{"formula": "niobium fluoride NbF₅", "sg": "No. 26", "xc": "r2SCAN+rVV10", "electron density of states mass [m_e]": 12, "effective density of conduction states at 300 K [per cm³]": 1.1e+21, "distance to the next conduction band [eV]": 0.00, "hole mass [m_e]": 25, "hole density of states mass [m_e]": 18, "effective density of valence states at 300 K [per cm³]": 1.9e+21}
{"formula": "strontium calcium iridium oxide Sr₂CaIrO₆", "sg": "No. 225", "xc": "DFT (r2SCAN)", "electron density of states mass [m_e]": 1.5, "effective density of conduction states at 300 K [per cm³]": 4.5e+19, "distance to the next conduction band of its spin [eV]": 0.58, "hole mass [m_e]": 1.9, "hole density of states mass [m_e]": 3.1, "effective density of valence states at 300 K [per cm³]": 1.4e+20}
{"formula": "TmHBrCl", "sg": "P63mc", "xc": "r2SCAN+rVV10", "electron density of states mass [m_e]": 4.2, "effective density of conduction states at 300 K [per cm³]": 2.1e+20, "distance to the next conduction band [eV]": 0.00, "hole mass [m_e]": 1.5, "hole density of states mass [m_e]": 2.6, "effective density of valence states at 300 K [per cm³]": 1e+20}
{"formula": "barium nickel technetium oxide Ba₂NiTcO₆", "sg": "No. 166", "xc": "r2SCAN+U", "electron density of states mass [m_e]": 7.4, "effective density of conduction states at 300 K [per cm³]": 5.1e+20, "distance to the next conduction band of its spin [eV]": 0.00, "distance to the conduction bottom of the other spin [eV]": 0.32, "hole mass [m_e]": 9.1, "hole density of states mass [m_e]": 10}